First-principles data

We ran DFT (r2SCAN) on the interstitial N₂ molecule in InGaZnO₄ (amorphous) (site next to a void, relaxing at q = 0 to an N₂ molecule with one N–In bond of 2.54 Å and no metal bond on the other N, Fermi level at the CBM, referenced to gas-phase N₂) (remark: a learned potential made the glass; not checked against measurements; without dispersion; one site in one model) and found that its charged-state formation energy (q = 0) is 1.19 eV.
When (Sr, Ti)-codoped w-AlN with Sr on 25% and Ti on 25% of cation sites (0 GPa, Al₂₄Sr₁₂Ti₁₂N₄₈ quasirandom supercell, single configuration) is calculated with DFT (LDA), the low-frequency dielectric constant for E ⊥ c, clamped cell is 12.83 and the static dielectric tensor component ε33 at fixed strain is 16.45.
When the reaction In* + 3 F* + HI(g) → In vacancy + InF2I(g) + HF(g) at a top In atom (originally bonded to 6 F) on InF₃(01-12) (1.17 nm^2 surface supercell) is calculated with r2SCAN+rVV10 (remark: this method missed its lab check on which materials etch), the overall reaction energy, normalised to the number of atoms removed is 4.02 eV.
When oxygen vacancy in TiN(001)/m-ZrO₂(010)/TiN(001) stack (+5.5 O/nm²) (distance to the outermost electrode plane 2.0 Å, interface 1, neighbours: 1 Ti, 2 Zr, sheet density 9.2×10¹³ cm⁻²) is calculated with DFT (r2SCAN) (remark: one site in one model; the defect moves or rebonds away from this site; includes another atom's leaving its site), the number of electrons transferred from the defect to the electrode (Bader) is 1.09 and the closest Ti···Zr contact across the vacant site is 3.68 Å.
When AlCpCl adsorbed on Al-terminated Al3Ta(110) is calculated with r2SCAN+rVV10//rev-vdW-DF2 (remark: the same calculation in rev-vdW-DF2 missed its lab check), the E_form using solid Al and CH₄, HCl and H₂ gases as references is 3.95 eV.
When an MFM capacitor of tetragonal (P4mm) BaTiO₃ (001) with its TiN(001) top and bottom electrodes shorted (17 cation planes thick, ending in BaO, rock-salt TiN strained to fit the film, abrupt single-domain model) is calculated with TASK on r2SCAN+rVV10 geometries (remark: not checked against measurements; the electrode is strained by up to 6.1%; carriers spilled into the film in r2SCAN+rVV10, so barriers and fields reflect a pinned band edge, not the interface), the internal electric field along the film normal (positive along the polarization) is 1.5 MV/cm.
When the gas-phase reaction [AlH2(NH2)]2 → 2 AlH2(NH2) is calculated with a collision-limit estimate on ωB97M(2)//PBE0-D3(BJ) (remark: not checked against measurements), the upper-bound log10 k(p→∞) at 200 °C, with k in s⁻¹ is -6.4, the upper-bound log10 k(p→∞) at 300 °C, with k in s⁻¹ is -1.9 and the upper-bound log10 k(p→∞) at 400 °C, with k in s⁻¹ is 1.2.
We ran detailed balance with unit sticking on optB88-vdW//rev-vdW-DF2 on SiH₃OC(CH₃)(CHC(CH₃)(O)) adsorbate on the Co/Si-terminated (100) surface of CoSi (remark: the same calculation in rev-vdW-DF2 missed its lab check on binding energies; a lower, chelated state may have been missed) and found that its common logarithm of the desorption rate coefficient k_des in s⁻¹ at 200 °C is -10.1, its common logarithm of the desorption rate coefficient k_des in s⁻¹ at 300 °C is -4.9 and its common logarithm of the desorption rate coefficient k_des in s⁻¹ at 400 °C is -1.2.
We ran scalar-relativistic PBE0 on the La–Pt pair (neutral atoms, isolated) (lowest-lying state found, measured from the free-atom dissociation limit) (remark: not checked against measurements) and found that its potential energy of interaction with the atoms 0.9 Å apart is 535.9 eV, its potential energy of interaction with the atoms 1 Å apart is 328.9 eV and its potential energy of interaction with the atoms 1.1 Å apart is 202.0 eV.
We ran hybrid DFT (HSE06) on F on C's site in C (Fd-3m) (charge 0, spin 3/2, about C3v symmetry, nucleus: C with 4 C at 1.54 to 1.55 Å, 2.52 Å from the atom with the most spin, mean of 3 alike) (remark: a state with opposed spins is lower; not HSE06's ground state) and found that its ¹³C Fermi contact term a is 7.59 MHz, its dipolar part of the ¹³C hyperfine interaction, (A∥ − A_iso)/2 is -0.48 MHz, its spin-up minus spin-down electron count in the atom's Voronoi cell is 0.021 electrons, its spin-up minus spin-down s occupation in the atom's PAW sphere is 0.003 electrons and its Np↑ − Np↓ in the atom's PAW sphere is 0.013 electrons.
When the gas-phase ion-pair formation e⁻ + (CF3CO)2O → CF3C(O)OCO⁻ (as loosely held pieces) + CF3⁺ + e⁻ (parent molecule: trifluoroacetic anhydride) is calculated with ωB97M-V//ωB97X-D3(BJ) (remark: not checked against measurements), the thermochemical onset at 0 K is 8.52 eV.
When the reaction Ru(tmm)(CO)3 → C7H5O3Ru* + H* (by C-H scission; Ru(tmm)(CO)3 = tricarbonyl(trimethylenemethane)ruthenium) at a full inhibitor layer of methanethiol (bound by MeSH → CH3S* + ½ H2; 6.3 per nm²), less one molecule per cell, on clean ruthenium (0001) surface (simulation cell cross-section 1.57 nm²) is calculated with optB88-vdW//r2SCAN+rVV10 (remark: not checked against measurements; an unconfirmed saddle; the inhibitors move aside, over an unknown barrier), the TS energy relative to separated reactants is 0.41 eV, the ΔE‡ (from the adsorbed state) is 1.09 eV and the ΔETS, inhibited minus uninhibited surface, each at its best site is 3.13 eV.